Formula & Theory & Remark & Result \\
\hline
Zn$_{0.52}$Ge$_{0.28}$W$_{0.2}$O$_{1.68}$ glass & r2SCAN+rVV10 & a learned potential made the glass; this method failed its lab check; its conductivities tend to be low & thermal conductivity at 600 K from Allen-Feldman theory 0.700 W/(m K) \\
Hf$_{0.47}$Zr$_{0.28}$Ta$_{0.13}$Al$_{0.12}$O$_{2.005}$ glass & r2SCAN+rVV10 & a learned potential made the glass; this method failed its lab check; its conductivities tend to be low & thermal conductivity at 100 K from Allen-Feldman theory 0.396 W/(m K); thermal conductivity at 150 K from Allen-Feldman theory 0.559 W/(m K); thermal conductivity at 200 K from Allen-Feldman theory 0.685 W/(m K); thermal conductivity at 250 K from Allen-Feldman theory 0.779 W/(m K); thermal conductivity at 400 K from Allen-Feldman theory 0.934 W/(m K); thermal conductivity at 500 K from Allen-Feldman theory 0.983 W/(m K) \\
Si$_{0.62}$Al$_{0.31}$B$_{0.07}$O$_{1.81}$ glass & r2SCAN+rVV10 & a learned potential made the glass; this method failed its lab check; its conductivities tend to be low & thermal conductivity at 100 K from Allen-Feldman theory 0.426 W/(m K); thermal conductivity at 150 K from Allen-Feldman theory 0.597 W/(m K); thermal conductivity at 200 K from Allen-Feldman theory 0.717 W/(m K); thermal conductivity at 250 K from Allen-Feldman theory 0.806 W/(m K); thermal conductivity at 400 K from Allen-Feldman theory 0.963 W/(m K); thermal conductivity at 500 K from Allen-Feldman theory 1.02 W/(m K) \\
La$_{0.57}$Ta$_{0.37}$Ba$_{0.06}$O$_{1.84}$ glass & r2SCAN+rVV10 & a learned potential made the glass; this method failed its lab check; its conductivities tend to be low & thermal conductivity at 100 K from Allen-Feldman theory 0.379 W/(m K); thermal conductivity at 150 K from Allen-Feldman theory 0.495 W/(m K); thermal conductivity at 200 K from Allen-Feldman theory 0.577 W/(m K); thermal conductivity at 250 K from Allen-Feldman theory 0.634 W/(m K); thermal conductivity at 400 K from Allen-Feldman theory 0.723 W/(m K); thermal conductivity at 500 K from Allen-Feldman theory 0.749 W/(m K) \\
CH glass (atomic ratio C:H = 60:40, mass density 2.467 g cm⁻³) & r2SCAN+rVV10 & a learned potential made the glass; the glass is under strong stress; this method failed its lab check; its conductivities tend to be low & thermal conductivity at 100 K from Allen-Feldman theory 0.409 W/(m K); thermal conductivity at 150 K from Allen-Feldman theory 0.741 W/(m K); thermal conductivity at 200 K from Allen-Feldman theory 1.06 W/(m K); thermal conductivity at 250 K from Allen-Feldman theory 1.34 W/(m K); thermal conductivity at 400 K from Allen-Feldman theory 1.96 W/(m K); thermal conductivity at 500 K from Allen-Feldman theory 2.22 W/(m K) \\
Ag$_{0.25}$Te$_{0.66}$Se$_{0.09}$ glass & r2SCAN+rVV10 & a learned potential made the glass; this method failed its lab check; its conductivities tend to be low & thermal conductivity at 600 K from Allen-Feldman theory 0.187 W/(m K) \\
hafnium silicon oxynitride glass (Si/(Hf+Si) = 0.4, N/(N+O) = 0.5) & r2SCAN+rVV10 & a learned potential made the glass; this method failed its lab check; its conductivities tend to be low & thermal conductivity at 100 K from Allen-Feldman theory 0.315 W/(m K); thermal conductivity at 150 K from Allen-Feldman theory 0.435 W/(m K); thermal conductivity at 200 K from Allen-Feldman theory 0.530 W/(m K); thermal conductivity at 250 K from Allen-Feldman theory 0.605 W/(m K); thermal conductivity at 400 K from Allen-Feldman theory 0.738 W/(m K); thermal conductivity at 500 K from Allen-Feldman theory 0.784 W/(m K) \\
hafnium zirconium lanthanum oxynitride glass (Zr/(Hf+Zr+La) = 0.1, La/(Hf+Zr+La) = 0.08, N/(N+O) = 0.42) & r2SCAN+rVV10 & a learned potential made the glass; this method failed its lab check; its conductivities tend to be low & thermal conductivity at 600 K from Allen-Feldman theory 0.928 W/(m K) \\
amorphous C61Si28H6N5 at 2.060 g/cm³ & r2SCAN+rVV10 & a learned potential made the glass; this method failed its lab check; its conductivities tend to be low & thermal conductivity at 600 K from Allen-Feldman theory 1.03 W/(m K) \\
Hf$_{0.48}$Al$_{0.4}$Zr$_{0.12}$O$_{1.8}$ glass & r2SCAN+rVV10 & a learned potential made the glass; this method failed its lab check; its conductivities tend to be low & thermal conductivity at 600 K from Allen-Feldman theory 1.11 W/(m K) \\
Hf$_{0.57}$Ti$_{0.23}$La$_{0.2}$O$_{1.9}$ glass & r2SCAN+rVV10 & a learned potential made the glass; this method failed its lab check; its conductivities tend to be low & thermal conductivity at 600 K from Allen-Feldman theory 0.947 W/(m K) \\
Zn$_{0.55}$In$_{0.37}$Sn$_{0.08}$O$_{1.26}$ glass & r2SCAN+rVV10 & a learned potential made the glass; this method failed its lab check; its conductivities tend to be low & thermal conductivity at 600 K from Allen-Feldman theory 0.864 W/(m K) \\
Al$_{0.38}$Sn$_{0.35}$In$_{0.27}$O$_{1.675}$ glass & r2SCAN+rVV10 & a learned potential made the glass; this method failed its lab check; its conductivities tend to be low & thermal conductivity at 100 K from Allen-Feldman theory 0.402 W/(m K); thermal conductivity at 150 K from Allen-Feldman theory 0.560 W/(m K); thermal conductivity at 200 K from Allen-Feldman theory 0.677 W/(m K); thermal conductivity at 250 K from Allen-Feldman theory 0.761 W/(m K); thermal conductivity at 400 K from Allen-Feldman theory 0.898 W/(m K); thermal conductivity at 500 K from Allen-Feldman theory 0.940 W/(m K) \\
Si$_{0.61}$La$_{0.39}$O$_{1.805}$ glass & r2SCAN+rVV10 & a learned potential made the glass; this method failed its lab check; its conductivities tend to be low & thermal conductivity at 100 K from Allen-Feldman theory 0.360 W/(m K); thermal conductivity at 150 K from Allen-Feldman theory 0.473 W/(m K); thermal conductivity at 200 K from Allen-Feldman theory 0.550 W/(m K); thermal conductivity at 250 K from Allen-Feldman theory 0.604 W/(m K); thermal conductivity at 400 K from Allen-Feldman theory 0.699 W/(m K); thermal conductivity at 500 K from Allen-Feldman theory 0.733 W/(m K) \\
Si–Te glass (20 at.% Si and 80 at.% Te) & r2SCAN+rVV10 & a learned potential made the glass; this method failed its lab check; its conductivities tend to be low & thermal conductivity at 600 K from Allen-Feldman theory 0.113 W/(m K) \\
amorphous Si60La26Al14 oxide & r2SCAN+rVV10 & a learned potential made the glass; this method failed its lab check; its conductivities tend to be low & thermal conductivity at 600 K from Allen-Feldman theory 0.853 W/(m K) \\